{"compound": "tetragonal Ba3 O7 Ta2", "space_group": "I4/mmm", "method": "r2SCAN", "phonon mean free path at which the normalized cumulative κL reaches 0.5 (BTE with r2SCAN, T = 300 K) [nm]": 35.2, "fractional four-phonon contribution to the inverse lifetime of heat-carrying phonons at room temperature from Boltzmann transport theory at the r2SCAN level [%]": 6.8}
{"compound": "stannite Cu2ZnGeSe4", "space_group": "I-42m", "method": "r2SCAN", "phonon mean free path at which the normalized cumulative κL reaches 0.5 (BTE with r2SCAN, T = 300 K) [nm]": 176.9, "fractional four-phonon contribution to the inverse lifetime of heat-carrying phonons at room temperature from Boltzmann transport theory at the r2SCAN level [%]": 14.8}
{"compound": "orthorhombic Si2 Te1", "space_group": "Cmcm", "method": "r2SCAN+rVV10", "phonon mean free path at which the normalized cumulative κL reaches 0.5 (BTE with r2SCAN, T = 300 K) [nm]": 35.8, "fractional four-phonon contribution to the inverse lifetime of heat-carrying phonons at room temperature from Boltzmann transport theory at the r2SCAN level [%]": 11.3}
{"compound": "In5SnSb3Te", "space_group": "P1", "method": "r2SCAN+rVV10", "phonon mean free path at which the normalized cumulative κL reaches 0.5 (BTE with r2SCAN, T = 300 K) [nm]": 160.4, "fractional four-phonon contribution to the inverse lifetime of heat-carrying phonons at room temperature from Boltzmann transport theory at the r2SCAN level [%]": 18.6, "gain in phonon thermal conductivity at room temperature on removing isotope scattering (r2SCAN with a dispersion correction) [%]": 0.46}
{"compound": "SnNb2O6", "space_group": "C2/c", "method": "r2SCAN", "phonon mean free path at which the normalized cumulative κL reaches 0.5 (BTE with r2SCAN, T = 300 K) [nm]": 13.6, "mean κ_lat at room temperature with no phonon–isotope scattering (r2SCAN phonon BTE) [W m⁻¹ K⁻¹]": 2.48, "fractional four-phonon contribution to the inverse lifetime of heat-carrying phonons at room temperature from Boltzmann transport theory at the r2SCAN level [%]": 14.6}
{"compound": "orthorhombic Cd1 Cu2 Se2 Sn1 Te2", "space_group": "Fmm2", "method": "r2SCAN+rVV10", "phonon mean free path at which the normalized cumulative κL reaches 0.5 (BTE with r2SCAN, T = 300 K) [nm]": 103.1, "fractional four-phonon contribution to the inverse lifetime of heat-carrying phonons at room temperature from Boltzmann transport theory at the r2SCAN level [%]": 18.6}
{"compound": "tetragonal In2 Sn1 Te1", "space_group": "I-42d", "method": "r2SCAN", "phonon mean free path at which the normalized cumulative κL reaches 0.5 (BTE with r2SCAN, T = 300 K) [nm]": 90.6, "fractional four-phonon contribution to the inverse lifetime of heat-carrying phonons at room temperature from Boltzmann transport theory at the r2SCAN level [%]": 19.7}
{"compound": "hexagonal Ga1 Hf2 N1", "space_group": "P63/mmc", "method": "r2SCAN+rVV10", "phonon mean free path at which the normalized cumulative κL reaches 0.5 (BTE with r2SCAN, T = 300 K) [nm]": 41.2, "fractional four-phonon contribution to the inverse lifetime of heat-carrying phonons at room temperature from Boltzmann transport theory at the r2SCAN level [%]": 6.0}
{"compound": "inverse trirutile Mn2TeO6", "space_group": "P42/mnm", "method": "r2SCAN", "phonon mean free path at which the normalized cumulative κL reaches 0.5 (BTE with r2SCAN, T = 300 K) [nm]": 30.2, "fractional four-phonon contribution to the inverse lifetime of heat-carrying phonons at room temperature from Boltzmann transport theory at the r2SCAN level [%]": 2.0}
{"compound": "AlF3", "space_group": "P4/nmm", "method": "r2SCAN", "phonon mean free path at which the normalized cumulative κL reaches 0.5 (BTE with r2SCAN, T = 300 K) [nm]": 7.3, "fractional four-phonon contribution to the inverse lifetime of heat-carrying phonons at room temperature from Boltzmann transport theory at the r2SCAN level [%]": 12.0}
{"compound": "Cu3GaS4", "space_group": "I-42m", "method": "r2SCAN", "phonon mean free path at which the normalized cumulative κL reaches 0.5 (BTE with r2SCAN, T = 300 K) [nm]": 241.8, "fractional four-phonon contribution to the inverse lifetime of heat-carrying phonons at room temperature from Boltzmann transport theory at the r2SCAN level [%]": 19.0}
{"compound": "monoclinic B4 Ba2 Se13", "space_group": "P21/c", "method": "r2SCAN", "phonon mean free path at which the normalized cumulative κL reaches 0.5 (BTE with r2SCAN, T = 300 K) [nm]": 19.7, "mean κ_lat at room temperature with no phonon–isotope scattering (r2SCAN phonon BTE) [W m⁻¹ K⁻¹]": 0.59, "fractional four-phonon contribution to the inverse lifetime of heat-carrying phonons at room temperature from Boltzmann transport theory at the r2SCAN level [%]": 6.0, "maximum directional lattice thermal conductivity at room temperature from the Boltzmann transport equation with r2SCAN [W m⁻¹ K⁻¹]": 0.85}
{"compound": "Re4As6Se3", "space_group": "R3m", "method": "r2SCAN", "phonon mean free path at which the normalized cumulative κL reaches 0.5 (BTE with r2SCAN, T = 300 K) [nm]": 117.7, "fractional four-phonon contribution to the inverse lifetime of heat-carrying phonons at room temperature from Boltzmann transport theory at the r2SCAN level [%]": 1.7}
{"compound": "monoclinic F8 Li2 Ni3", "space_group": "C2/m", "method": "r2SCAN", "phonon mean free path at which the normalized cumulative κL reaches 0.5 (BTE with r2SCAN, T = 300 K) [nm]": 35.4, "fractional four-phonon contribution to the inverse lifetime of heat-carrying phonons at room temperature from Boltzmann transport theory at the r2SCAN level [%]": 7.9}
{"compound": "cubic Ag2 Pd6 S1", "space_group": "Fm-3m", "method": "r2SCAN", "phonon mean free path at which the normalized cumulative κL reaches 0.5 (BTE with r2SCAN, T = 300 K) [nm]": 4.7, "fractional four-phonon contribution to the inverse lifetime of heat-carrying phonons at room temperature from Boltzmann transport theory at the r2SCAN level [%]": 13.7}
{"compound": "cubic In2 Mn2 O7", "space_group": "Fd-3m", "method": "r2SCAN", "phonon mean free path at which the normalized cumulative κL reaches 0.5 (BTE with r2SCAN, T = 300 K) [nm]": 15.4, "fractional four-phonon contribution to the inverse lifetime of heat-carrying phonons at room temperature from Boltzmann transport theory at the r2SCAN level [%]": 19.5}
{"compound": "alpha-dimagnesium silicate", "method": "r2SCAN", "phonon mean free path at which the normalized cumulative κL reaches 0.5 (BTE with r2SCAN, T = 300 K) [nm]": 29.7, "fractional four-phonon contribution to the inverse lifetime of heat-carrying phonons at room temperature from Boltzmann transport theory at the r2SCAN level [%]": 4.1}
{"compound": "InAsSe", "space_group": "Pnma", "method": "r2SCAN+rVV10", "phonon mean free path at which the normalized cumulative κL reaches 0.5 (BTE with r2SCAN, T = 300 K) [nm]": 48.1, "fractional four-phonon contribution to the inverse lifetime of heat-carrying phonons at room temperature from Boltzmann transport theory at the r2SCAN level [%]": 10.2}
{"compound": "orthorhombic Dy3 Ga1 Te2", "space_group": "Immm", "method": "r2SCAN", "phonon mean free path at which the normalized cumulative κL reaches 0.5 (BTE with r2SCAN, T = 300 K) [nm]": 35.1, "4ph share of heat-carrying phonon scattering at room temperature in r2SCAN [%]": 10.8}
{"compound": "orthorhombic Ba3 Mo1 N4", "space_group": "Pbca", "method": "r2SCAN", "phonon mean free path at which the normalized cumulative κL reaches 0.5 (BTE with r2SCAN, T = 300 K) [nm]": 34.9, "fractional four-phonon contribution to the inverse lifetime of heat-carrying phonons at room temperature from Boltzmann transport theory at the r2SCAN level [%]": 7.6}
{"compound": "SrFeIrO6", "space_group": "P312", "method": "r2SCAN", "phonon mean free path at which the normalized cumulative κL reaches 0.5 (BTE with r2SCAN, T = 300 K) [nm]": 25.1, "fractional four-phonon contribution to the inverse lifetime of heat-carrying phonons at room temperature from Boltzmann transport theory at the r2SCAN level [%]": 5.9}
{"compound": "monoclinic Ac5 O12 Rh2", "space_group": "C2/m", "method": "r2SCAN", "phonon mean free path at which the normalized cumulative κL reaches 0.5 (BTE with r2SCAN, T = 300 K) [nm]": 60.1, "fractional four-phonon contribution to the inverse lifetime of heat-carrying phonons at room temperature from Boltzmann transport theory at the r2SCAN level [%]": 3.8}
{"compound": "BaGa12O19", "space_group": "P63mc", "method": "r2SCAN", "phonon mean free path at which the normalized cumulative κL reaches 0.5 (BTE with r2SCAN, T = 300 K) [nm]": 19.9, "fractional four-phonon contribution to the inverse lifetime of heat-carrying phonons at room temperature from Boltzmann transport theory at the r2SCAN level [%]": 4.8}
{"compound": "tetragonal La1 O1 Sn1", "space_group": "P4/nmm", "method": "r2SCAN+rVV10", "phonon mean free path at which the normalized cumulative κL reaches 0.5 (BTE with r2SCAN, T = 300 K) [nm]": 5.7, "fractional four-phonon contribution to the inverse lifetime of heat-carrying phonons at room temperature from Boltzmann transport theory at the r2SCAN level [%]": 10.3}
{"compound": "cubic Mg1 Pd1 Te1", "space_group": "F-43m", "method": "r2SCAN+rVV10", "phonon mean free path at which the normalized cumulative κL reaches 0.5 (BTE with r2SCAN, T = 300 K) [nm]": 35.3, "fractional four-phonon contribution to the inverse lifetime of heat-carrying phonons at room temperature from Boltzmann transport theory at the r2SCAN level [%]": 14.3}
{"compound": "rhombohedral In1 Sn1 Te1", "space_group": "R-3m", "method": "r2SCAN+rVV10", "phonon mean free path at which the normalized cumulative κL reaches 0.5 (BTE with r2SCAN, T = 300 K) [nm]": 79.4, "fractional four-phonon contribution to the inverse lifetime of heat-carrying phonons at room temperature from Boltzmann transport theory at the r2SCAN level [%]": 15.8}
{"compound": "orthorhombic S2 Te1 Zn3", "space_group": "Fdd2", "method": "r2SCAN+rVV10", "phonon mean free path at which the normalized cumulative κL reaches 0.5 (BTE with r2SCAN, T = 300 K) [nm]": 196.2, "mean κ_lat at room temperature with no phonon–isotope scattering (r2SCAN phonon BTE) [W m⁻¹ K⁻¹]": 11.51, "fractional four-phonon contribution to the inverse lifetime of heat-carrying phonons at room temperature from Boltzmann transport theory at the r2SCAN level [%]": 16.6}
{"compound": "CrSiS3", "space_group": "R-3", "method": "r2SCAN+rVV10", "phonon mean free path at which the normalized cumulative κL reaches 0.5 (BTE with r2SCAN, T = 300 K) [nm]": 127.6, "fractional four-phonon contribution to the inverse lifetime of heat-carrying phonons at room temperature from Boltzmann transport theory at the r2SCAN level [%]": 4.0}
{"compound": "trigonal Bi2 Sn2 Te5", "space_group": "P-3m1", "method": "r2SCAN+rVV10", "phonon mean free path at which the normalized cumulative κL reaches 0.5 (BTE with r2SCAN, T = 300 K) [nm]": 10.8, "fractional four-phonon contribution to the inverse lifetime of heat-carrying phonons at room temperature from Boltzmann transport theory at the r2SCAN level [%]": 12.0, "maximum directional lattice thermal conductivity at room temperature from the Boltzmann transport equation with r2SCAN [W m⁻¹ K⁻¹]": 1.32}
{"compound": "orthorhombic Al2 Ba2 O5", "space_group": "Pbca", "method": "r2SCAN", "phonon mean free path at which the normalized cumulative κL reaches 0.5 (BTE with r2SCAN, T = 300 K) [nm]": 11.0, "mean κ_lat at room temperature with no phonon–isotope scattering (r2SCAN phonon BTE) [W m⁻¹ K⁻¹]": 1.65, "fractional four-phonon contribution to the inverse lifetime of heat-carrying phonons at room temperature from Boltzmann transport theory at the r2SCAN level [%]": 8.8}
{"compound": "CaGd4O7", "space_group": "P-1", "method": "r2SCAN", "phonon mean free path at which the normalized cumulative κL reaches 0.5 (BTE with r2SCAN, T = 300 K) [nm]": 39.6, "fractional four-phonon contribution to the inverse lifetime of heat-carrying phonons at room temperature from Boltzmann transport theory at the r2SCAN level [%]": 6.5, "r2SCAN gain in phonon thermal conductivity at room temperature with all elements monoisotopic [%]": 0.24}
{"compound": "tetragonal Sn1 Te1 Y2", "space_group": "P4/mmm", "method": "r2SCAN+rVV10", "phonon mean free path at which the normalized cumulative κL reaches 0.5 (BTE with r2SCAN, T = 300 K) [nm]": 45.8, "fractional four-phonon contribution to the inverse lifetime of heat-carrying phonons at room temperature from Boltzmann transport theory at the r2SCAN level [%]": 13.0}